Within r²SCAN+rVV10, C8H7BrO in Cc, no. 9 is found to have an energy above the hull (EAH) of 197 meV/atom, a cohesion energy of 4.97 eV/atom and a mass density of 1.85 g/cm^3. double perovskite ReCaBa2O6 in Fm-3m, no. 225 was studied in DFT (r2SCAN), where its optical reflectivity R at 450 nm equals 17 %, its optical reflectivity R at 550 nm equals 13 %, its optical reflectivity R at 633 nm equals 12 % and its optical reflectivity R at 650 nm equals 11 %. Ca6In5Ga in Cmmm was studied in DFT (r2SCAN), where its shear modulus G equals 23.8 GPa, its Young's modulus (Y) equals 59.2 GPa, its Poisson's ratio (μ) equals 0.24, its mass density equals 4.43 g/cm^3, its bulk modulus (K) equals 38.6 GPa and its Ranganathan–Ostoja-Starzewski anisotropy index equals 2.6. Within DFT (r2SCAN), SnGaCuNiLa in P4/nmm, no. 129 is found to have an electric field gradient V_zz at La of 7.16 ×10²¹ V/m², a La-site field-gradient asymmetry parameter of 0.00, an abs(C_Q) for La of 35.7 MHz, a highest ν_NQR(La) of 7.64 MHz, an electric field gradient V_zz at Ni of -1.31 ×10²¹ V/m² and a Ni-site field-gradient asymmetry parameter of 0.00. MnF3 in P321, no. 150 was studied in r²SCAN+U, where its calculated E_g^dir equals 0.87 eV. Within r²SCAN shifted to the HSE06 gap, ScNpZrO6 in P42nm is found to have a direct optical absorption onset E_onset at 1 μm⁻¹ of 3.37 eV, a calculated absorption threshold measured from the band-gap energy of 0.21 eV, a direct optical absorption onset E_onset at 10 μm⁻¹ of 3.84 eV, a direct-transition absorption coefficient α(589 nm) of 0.00 per μm and an ideal solar cell efficiency η (thickness L = 0.5 μm, direct absorption) of 1.4 %. NaH2PO2 in C2/m, no. 12 was studied in hybrid DFT (HSE06), where its calculated E_g^dir equals 6.82 eV and its bandgap calculated with spin–orbit coupling (SOC) equals 6.71 eV. ZnFeTa in R-3m, no. 166 was studied in DFT (r2SCAN), where its tantalum 5d occupation number per atom equals 4.3, its normalized first moment of the occupied Ta 5d projected density of states about E_F equals -2.14 eV, its iron 3d occupation number per atom equals 6.8, its normalized first moment of the occupied Fe 3d projected density of states about E_F equals -2.62 eV, its zinc 3d occupation number per atom equals 9.9 and its normalized first moment of the occupied Zn 3d projected density of states about E_F equals -7.54 eV. Within DFT (r2SCAN), Zr2Ti3Ni2 in C2/m is found to have a maximum ρλ over the transport axes of 24.2 ×10⁻¹⁶ Ω m². Within DFT (r2SCAN), Mg5SrSi2 in Immm, no. 71 is found to have a maximum ρλ over the transport axes of 56.2 ×10⁻¹⁶ Ω m². In3PtSc4 in P4/mmm, no. 123 was studied in DFT (r2SCAN), where its indium 5p occupation number per atom equals 2.5 and its normalized first moment of the occupied In 5p projected density of states about E_F equals -2.55 eV. FePt12Ga3 in P4/mmm was studied in DFT (r2SCAN), where its gallium 4p occupation number per atom equals 2.1 and its normalized first moment of the occupied Ga 4p projected density of states about E_F equals -4.99 eV. Ni2MgCe2 in P4/mbm, no. 127 was studied in DFT (r2SCAN), where its interband ε_2 at 0.5 eV equals 93, its interband ε_2 at 0.75 eV equals 53, its interband ε_2 at 1 eV equals 39, its interband ε_2 at 1.25 eV equals 31, its interband ε_2 at 1.5 eV equals 25 and its interband ε_2 at 2 eV equals 21. Within DFT (r2SCAN), Rh2CoGa in P4/mmm is found to have an electric field gradient V_zz at Rh of -0.77 ×10²¹ V/m², a Rh-site field-gradient asymmetry parameter of 0.07, an electric field gradient V_zz at Co of -0.74 ×10²¹ V/m², a Co-site field-gradient asymmetry parameter of 0.00, an abs(C_Q) for Co of 7.48 MHz and a highest ν_NQR(Co) of 1.60 MHz. Na2PmErTe4 in P2/m was studied in r²SCAN+rVV10, where its m_e* equals 0.47 m_0. Within DFT (r2SCAN), Zn5Co3 in Cmmm, no. 65 is found to have a saturation magnetic polarisation J_s of 0.53 T and a spin polarisation at the Fermi level of 1 %.